Calculated properties

## (011) BFe2Mn surface [No. 62]
GGA-PBEsol results
specific surface energy: 3.33 J/m2

## (331) CrN surface [No. 216]
r²SCAN results
specific surface energy: 1.69 J/m2